Q: What does HSE06 + spin-orbit coupling give for electrons in the conduction band of Cu2GaInSe4 (space group I-4)?
A: The thermoelectric power at 300 K and a carrier density of 1e+18 cm⁻³ is -209 uV/K and the thermoelectric power at 300 K and a carrier density of 1e+19 cm⁻³ is -70 uV/K.

Q: What does HSE06 + spin-orbit coupling give for electrons in the conduction band of C12H10Br4Hg2N4 (space group P-1)?
A: The thermoelectric power at 300 K and a carrier density of 1e+18 cm⁻³ is -675 uV/K, the thermoelectric power at 300 K and a carrier density of 1e+19 cm⁻³ is -477 uV/K, the thermoelectric power at 300 K and a carrier density of 1e+20 cm⁻³ is -281 uV/K and the thermoelectric power at 300 K and a carrier density of 1e+21 cm⁻³ is -95 uV/K.

Q: What does r2SCAN + spin-orbit coupling give for valence-band holes in FeSi-type GeRu (remark: The undoped crystal's own electrons and holes change the coefficient by 10 μV/K or more up to 10²⁰ per cm³ at 300 K, up to 10²¹ at 600 K and up to 10²¹ at 900 K, and the second set's often at heavier doping and lower temperature too. Those values, of which some even have their sign reversed, hang on the gap, and on giving electrons and holes the same relaxation time. HSE06 gives these bands a gap of 0.52 eV)?
A: The thermoelectric power at 300 K and a carrier density of 1e+18 cm⁻³ is -57 uV/K, the thermoelectric power at 300 K and a carrier density of 1e+19 cm⁻³ is -32 uV/K, the thermoelectric power at 300 K and a carrier density of 1e+20 cm⁻³ is 144 uV/K and the thermoelectric power at 300 K and a carrier density of 1e+21 cm⁻³ is 124 uV/K.

Task: estimate the r2SCAN + spin-orbit coupling result for valence-band holes in Al2Ge2O8Sr (space group P-3) (remark: The holes are so heavy that they may hop rather than move in bands, which the calculation assumes).
Answer: thermoelectric power at 300 K and a carrier density of 1e+18 cm⁻³ 765 uV/K, thermoelectric power at 300 K and a carrier density of 1e+19 cm⁻³ 567 uV/K, thermoelectric power at 300 K and a carrier density of 1e+20 cm⁻³ 368 uV/K and thermoelectric power at 300 K and a carrier density of 1e+21 cm⁻³ 166 uV/K

Task: estimate the HSE06 + spin-orbit coupling result for valence-band holes in La2OS2 (space group P21/c).
Answer: thermoelectric power at 300 K and a carrier density of 1e+18 cm⁻³ 583 uV/K, thermoelectric power at 300 K and a carrier density of 1e+19 cm⁻³ 386 uV/K, thermoelectric power at 300 K and a carrier density of 1e+20 cm⁻³ 195 uV/K and thermoelectric power at 300 K and a carrier density of 1e+21 cm⁻³ 37 uV/K

Q: What does r2SCAN + spin-orbit coupling give for electrons in the conduction band of O6ScY3 (space group Cmc21)?
A: The thermoelectric power at 300 K and a carrier density of 1e+18 cm⁻³ is -683 uV/K, the thermoelectric power at 300 K and a carrier density of 1e+19 cm⁻³ is -485 uV/K, the thermoelectric power at 300 K and a carrier density of 1e+20 cm⁻³ is -288 uV/K and the thermoelectric power at 300 K and a carrier density of 1e+21 cm⁻³ is -101 uV/K.

Q: What does r2SCAN + spin-orbit coupling give for valence-band holes in AgCO2 (space group P21/c)?
A: The thermoelectric power at 300 K and a carrier density of 1e+18 cm⁻³ is 784 uV/K, the thermoelectric power at 300 K and a carrier density of 1e+19 cm⁻³ is 585 uV/K, the thermoelectric power at 300 K and a carrier density of 1e+20 cm⁻³ is 387 uV/K and the thermoelectric power at 300 K and a carrier density of 1e+21 cm⁻³ is 191 uV/K.

Q: What does r2SCAN + spin-orbit coupling give for electrons in the conduction band of spinel N4Si3?
A: The thermoelectric power at 300 K and a carrier density of 1e+18 cm⁻³ is -469 uV/K, the thermoelectric power at 300 K and a carrier density of 1e+19 cm⁻³ is -275 uV/K, the thermoelectric power at 300 K and a carrier density of 1e+20 cm⁻³ is -107 uV/K and the thermoelectric power at 300 K and a carrier density of 1e+21 cm⁻³ is -26 uV/K.

Task: estimate the HSE06 + spin-orbit coupling result for valence-band holes in AlBi2O6Sc (space group P21/c).
Answer: thermoelectric power at 300 K and a carrier density of 1e+18 cm⁻³ 597 uV/K, thermoelectric power at 300 K and a carrier density of 1e+19 cm⁻³ 399 uV/K, thermoelectric power at 300 K and a carrier density of 1e+20 cm⁻³ 209 uV/K and thermoelectric power at 300 K and a carrier density of 1e+21 cm⁻³ 71 uV/K

Q: What does HSE06 + spin-orbit coupling give for valence-band holes in KLa2NbO6 (space group C2/m) (remark: The holes are so heavy that they may hop rather than move in bands, which the calculation assumes)?
A: The thermoelectric power at 300 K and a carrier density of 1e+18 cm⁻³ is 757 uV/K, the thermoelectric power at 300 K and a carrier density of 1e+19 cm⁻³ is 558 uV/K, the thermoelectric power at 300 K and a carrier density of 1e+20 cm⁻³ is 361 uV/K and the thermoelectric power at 300 K and a carrier density of 1e+21 cm⁻³ is 168 uV/K.

Task: estimate the r2SCAN + spin-orbit coupling result for electrons in HgCdSe2 (space group P3m1) (remark: The undoped crystal's own electrons and holes change the coefficient by 10 μV/K or more up to 10¹⁸ per cm³ at 600 K and up to 10¹⁹ at 900 K, and the second set's often at heavier doping and lower temperature too. Those values hang on the gap, and on giving electrons and holes the same relaxation time. r2SCAN usually makes a gap too narrow. HSE06 gives these bands a gap of 0.47 eV).
Answer: thermoelectric power at 300 K and a carrier density of 1e+18 cm⁻³ -89 uV/K and thermoelectric power at 300 K and a carrier density of 1e+19 cm⁻³ -40 uV/K

Q: What does HSE06 + spin-orbit coupling give for electrons in the conduction band of Ga2MgO6Sn (space group R3)?
A: The thermoelectric power at 300 K and a carrier density of 1e+18 cm⁻³ is -329 uV/K, the thermoelectric power at 300 K and a carrier density of 1e+19 cm⁻³ is -148 uV/K and the thermoelectric power at 300 K and a carrier density of 1e+20 cm⁻³ is -40 uV/K.

Q: What does r2SCAN + spin-orbit coupling give for valence-band holes in B2 RuZr (remark: The undoped crystal's own electrons and holes change the coefficient by 10 μV/K or more up to 10²¹ per cm³ at 300 K, up to 10²¹ at 600 K and up to 10²¹ at 900 K, and the second set's often at heavier doping and lower temperature too. Those values hang on the overlap, and on giving electrons and holes the same relaxation time. HSE06 gives these bands no gap)?
A: The thermoelectric power at 300 K and a carrier density of 1e+18 cm⁻³ is 4 uV/K, the thermoelectric power at 300 K and a carrier density of 1e+19 cm⁻³ is 4 uV/K, the thermoelectric power at 300 K and a carrier density of 1e+20 cm⁻³ is 4 uV/K and the thermoelectric power at 300 K and a carrier density of 1e+21 cm⁻³ is 4 uV/K.

Task: estimate the HSE06 + spin-orbit coupling result for holes in LaF3 (space group Pmmn).
Answer: thermoelectric power at 300 K and a carrier density of 1e+18 cm⁻³ 682 uV/K, thermoelectric power at 300 K and a carrier density of 1e+19 cm⁻³ 484 uV/K, thermoelectric power at 300 K and a carrier density of 1e+20 cm⁻³ 292 uV/K and thermoelectric power at 300 K and a carrier density of 1e+21 cm⁻³ 136 uV/K

Task: estimate the HSE06 + spin-orbit coupling result for valence-band holes in HHgNO4 (space group P21/c) (remark: The holes are so heavy that they may hop rather than move in bands, which the calculation assumes).
Answer: thermoelectric power at 300 K and a carrier density of 1e+18 cm⁻³ 768 uV/K, thermoelectric power at 300 K and a carrier density of 1e+19 cm⁻³ 570 uV/K, thermoelectric power at 300 K and a carrier density of 1e+20 cm⁻³ 372 uV/K and thermoelectric power at 300 K and a carrier density of 1e+21 cm⁻³ 177 uV/K

Q: What does HSE06 + spin-orbit coupling give for valence-band holes in Mg2P4SiSn (space group I-4)?
A: The thermoelectric power at 300 K and a carrier density of 1e+18 cm⁻³ is 572 uV/K, the thermoelectric power at 300 K and a carrier density of 1e+19 cm⁻³ is 379 uV/K, the thermoelectric power at 300 K and a carrier density of 1e+20 cm⁻³ is 207 uV/K and the thermoelectric power at 300 K and a carrier density of 1e+21 cm⁻³ is 83 uV/K.